With harmonic transition-state theory on optB88-vdW//rev-vdW-DF2, we obtain for the reaction MoOCl3* → MoOCl2* + Cl* on Mo(110) precovered with 7.1 CH3 per nm² (1.12 nm² cell) (remark: the same calculation in rev-vdW-DF2 missed its lab check on clean surfaces' barriers; the barrier may be too high, as the path starts above the reactants' lowest state; the saddle has no imaginary mode on a rigid slab; the layer rearranges into a higher form than its reference, and a lower one may exist; an earlier saddle may be higher; may be too fast, as any rise to the separated fragments isn't counted) a log10 of the reaction probability per collision from the gas (300 °C, if the layer doesn't block it) of 0.0. Calculations on CH3CH(CH3)OH* decomposition to CH3C(CH3)OH* and H* on the (111) face of rhodium carrying 1.9 acetylacetonate groups per square nanometer (1.57 nm² cell, acac: acetylacetonate) with harmonic transition-state theory on r²SCAN+rVV10//rev-vdW-DF2 (remark: the same calculation in rev-vdW-DF2 missed its lab check on clean surfaces' barriers; the barrier may be too high, as the path starts above the reactants' lowest state; any barrier to entering the layer is left out; the slab's lower magnetic state isn't used; may be too fast, as any rise to the separated fragments isn't counted) yield a log10 of the reaction probability per collision from the gas (300 °C, if the layer doesn't block it) of -2.3. With harmonic transition-state theory on rev-vdW-DF2, we obtain for the reaction RuOF4* → RuOF3* + F* on Ru(0001) precovered with 23.6 B per nm² (1.02 nm² cell) (remark: this method missed its lab check on clean surfaces' barriers; the layer has a lower arrangement that the search missed; the search may have missed a lower arrangement of the layer; may be too fast, as any rise to the separated fragments isn't counted) a log10 of the reaction probability per collision from the gas (300 °C) of 0.0. Calculations on the reaction Ir(EtCp)(chd)* → Ir(chd)* + (EtCp)* on Ir(211) precovered with 7.7 NH per nm² (1.82 nm² cell, chd: 1,3-cyclohexadiene) with harmonic transition-state theory on optB88-vdW//rev-vdW-DF2 (remark: the same calculation in rev-vdW-DF2 missed its lab check on clean surfaces' barriers; may be too fast, as any rise to the separated fragments isn't counted) yield a log10 of the reaction probability per collision from the gas (300 °C, if the layer doesn't block it) of 0.0.